First-principles data

Mo2AsP (P-6m2)
functional: LDA
average DOS within approximately ±0.2 eV of the Fermi level: 0.417 states/eV per atom
mean Fermi speed: 5.882 10⁵ m/s

NiCl (Fm-3m)
functional: r²SCAN
average DOS within approximately ±0.2 eV of the Fermi level: 0.754 states/eV per atom
mean Fermi speed: 3.033 10⁵ m/s
DOS spin polarization near E_F: -100 %
maximum site-projected spin moment: 0.932 μB

AlNaGe (P4/nmm)
functional: GGA-PBE
average DOS within approximately ±0.2 eV of the Fermi level: 0.148 states/eV per atom

ZnAu (Pm-3m), lattice fixed to that of CuZn
functional: GGA-PBEsol
average DOS within approximately ±0.2 eV of the Fermi level: 0.206 states/eV per atom
mean Fermi speed: 15.09 10⁵ m/s
ħω_p (directional average): 10.33 eV
mean ρ_0 × λ over crystal directions: 7.216 10⁻¹⁶ Ω m²

Al2CuNi (P4/mmm)
functional: GGA-PBEsol
average DOS within approximately ±0.2 eV of the Fermi level: 0.223 states/eV per atom
mean Fermi speed: 9.280 10⁵ m/s
Voigt–Reuss–Hill shear modulus: 69.00 GPa
modulus of elasticity (Hill average): 179.9 GPa
elastic stiffness constant C11: 200.4 GPa
elastic stiffness constant C12: 129.6 GPa

TiTaC (P3m1), lattice fixed to that of TaVC
functional: AM05+SOC
average DOS within approximately ±0.2 eV of the Fermi level: 0.815 states/eV per atom
mean Fermi speed: 3.099 10⁵ m/s

HfWC2 (P-3m1), on the lattice of HfTaC2
functional: LDA
average DOS within approximately ±0.2 eV of the Fermi level: 0.417 states/eV per atom
mean Fermi speed: 3.731 10⁵ m/s

WMoCV (P3m1)
functional: GGA-PBEsol
average DOS within approximately ±0.2 eV of the Fermi level: 0.969 states/eV per atom
mean Fermi speed: 2.689 10⁵ m/s
ħω_p (directional average): 4.583 eV
intraband plasma energy for polarisation parallel to the basal plane: 5.465 eV
bare c-axis plasma frequency ω_p,c: 1.809 eV
mean ρ_0 × λ over crystal directions: 8.488 10⁻¹⁶ Ω m²

1T-lithium titanium disulfide (P-3m1)
functional: LDA
average DOS within approximately ±0.2 eV of the Fermi level: 0.473 states/eV per atom
mean Fermi speed: 4.008 10⁵ m/s

B2 CdSr
functional: GGA-PBE
average DOS within approximately ±0.2 eV of the Fermi level: 0.687 states/eV per atom
mean Fermi speed: 5.799 10⁵ m/s

hexagonal close-packed zinc, pressure: 4 GPa
functional: r²SCAN
average DOS within approximately ±0.2 eV of the Fermi level: 0.176 states/eV per atom
mean Fermi speed: 15.46 10⁵ m/s

L12 SnPt3, biaxial ε_∥ = -1%, (001) plane
functional: r²SCAN
average DOS within approximately ±0.2 eV of the Fermi level: 0.268 states/eV per atom
mean Fermi speed: 3.397 10⁵ m/s
ħω_p (directional average): 2.373 eV
intraband plasma energy for polarisation parallel to the basal plane: 2.472 eV
bare c-axis plasma frequency ω_p,c: 2.164 eV
mean ρ_0 × λ over crystal directions: 31.84 10⁻¹⁶ Ω m²

MoWGe (R3m)
functional: GGA-PBEsol
average DOS within approximately ±0.2 eV of the Fermi level: 0.577 states/eV per atom
mean Fermi speed: 3.414 10⁵ m/s
Voigt–Reuss–Hill shear modulus: 47.70 GPa
modulus of elasticity (Hill average): 132.8 GPa
elastic stiffness constant C11: 276.9 GPa
elastic stiffness constant C12: 139.7 GPa

Cu2TaHf (P-6m2)
functional: GGA-PBEsol
average DOS within approximately ±0.2 eV of the Fermi level: 0.802 states/eV per atom
mean Fermi speed: 2.920 10⁵ m/s
Voigt–Reuss–Hill shear modulus: 38.29 GPa
modulus of elasticity (Hill average): 105.5 GPa
elastic stiffness constant C11: 186.5 GPa
elastic stiffness constant C12: 134.9 GPa

HfNbSi2 (R-3m)
functional: r²SCAN
average DOS within approximately ±0.2 eV of the Fermi level: 0.541 states/eV per atom
mean Fermi speed: 4.158 10⁵ m/s
Voigt–Reuss–Hill shear modulus: 61.30 GPa
modulus of elasticity (Hill average): 160.1 GPa
elastic stiffness constant C11: 216.8 GPa
elastic stiffness constant C12: 78.59 GPa

PtTe (P6_3/mmc)
functional: r²SCAN
remark: doubtful
average DOS within approximately ±0.2 eV of the Fermi level: 0.566 states/eV per atom
mean Fermi speed: 6.000 10⁵ m/s

AlMg (Fd-3m), lattice fixed to that of LiAl
functional: RPBE+SOC
average DOS within approximately ±0.2 eV of the Fermi level: 0.407 states/eV per atom

CaF2-type cobalt disilicide, pressure: 5 GPa
functional: r²SCAN
average DOS within approximately ±0.2 eV of the Fermi level: 0.313 states/eV per atom
mean Fermi speed: 7.988 10⁵ m/s
ħω_p (directional average): 6.652 eV
mean ρ_0 × λ over crystal directions: 9.197 10⁻¹⁶ Ω m²
measured: CoSi2 (Fm-3m) at ambient pressure: plasma energy 5.8 eV (optical)

rutile-type rhodium dioxide, biaxial ε_∥ = -3%, (110) plane
functional: PBEsol+SOC
average DOS within approximately ±0.2 eV of the Fermi level: 0.556 states/eV per atom

SnPdMgCu (F-43m)
functional: optB88-vdW
average DOS within approximately ±0.2 eV of the Fermi level: 0.255 states/eV per atom
mean Fermi speed: 10.89 10⁵ m/s

NbTaMo2 (Fm-3m), on the lattice of NbWMo2
functional: LDA
average DOS within approximately ±0.2 eV of the Fermi level: 0.554 states/eV per atom
mean Fermi speed: 8.550 10⁵ m/s

NbTaC2 (P-3m1)
functional: LDA
average DOS within approximately ±0.2 eV of the Fermi level: 0.463 states/eV per atom
mean Fermi speed: 4.183 10⁵ m/s

B2 AlIr
functional: r²SCAN
remark: doubtful
average DOS within approximately ±0.2 eV of the Fermi level: 0.239 states/eV per atom
mean Fermi speed: 5.007 10⁵ m/s

Zr2HfC3 (I4/mmm), lattice fixed to that of HfTa2C3
functional: GGA-PBEsol
average DOS within approximately ±0.2 eV of the Fermi level: 0.129 states/eV per atom

MoW2 (I4/mmm)
functional: GGA-PBEsol
average DOS within approximately ±0.2 eV of the Fermi level: 0.518 states/eV per atom
mean Fermi speed: 7.298 10⁵ m/s
ħω_p (directional average): 7.906 eV
intraband plasma energy for polarisation parallel to the basal plane: 7.912 eV
bare c-axis plasma frequency ω_p,c: 7.893 eV
mean ρ_0 × λ over crystal directions: 7.313 10⁻¹⁶ Ω m²

TiZr2NbN4 (P4/mmm)
functional: r²SCAN
average DOS within approximately ±0.2 eV of the Fermi level: 0.412 states/eV per atom
Voigt–Reuss–Hill shear modulus: 163.5 GPa
modulus of elasticity (Hill average): 411.0 GPa
elastic stiffness constant C11: 570.6 GPa
elastic stiffness constant C12: 141.2 GPa
elastic stiffness constant C13: 137.1 GPa

AlAgTi (I4mm)
functional: r²SCAN
average DOS within approximately ±0.2 eV of the Fermi level: 0.455 states/eV per atom
mean Fermi speed: 4.177 10⁵ m/s
Voigt–Reuss–Hill shear modulus: 63.10 GPa
modulus of elasticity (Hill average): 160.8 GPa
elastic stiffness constant C11: 196.8 GPa
elastic stiffness constant C12: 76.69 GPa

Ni2CaP2 (I4/mmm), lattice fixed to that of CaNi2Si2
functional: GGA-PBEsol
average DOS within approximately ±0.2 eV of the Fermi level: 0.479 states/eV per atom

A15 IrNb3
functional: SCAN
average DOS within approximately ±0.2 eV of the Fermi level: 0.556 states/eV per atom

VWGe4 (P4/mmm)
functional: GGA-PBEsol
average DOS within approximately ±0.2 eV of the Fermi level: 0.376 states/eV per atom
ħω_p (directional average): 3.517 eV
intraband plasma energy for polarisation parallel to the basal plane: 4.013 eV
bare c-axis plasma frequency ω_p,c: 2.210 eV
mean ρ_0 × λ over crystal directions: 17.88 10⁻¹⁶ Ω m²
resistivity–mean free path product in the basal plane: 13.89 10⁻¹⁶ Ω m²

Sc2Si (P6_3/mmc)
functional: vdW-DF-cx
average DOS within approximately ±0.2 eV of the Fermi level: 1.263 states/eV per atom

AgTi (P4/nmm)
functional: BLYP+SOC
average DOS within approximately ±0.2 eV of the Fermi level: 0.592 states/eV per atom
mean Fermi speed: 3.878 10⁵ m/s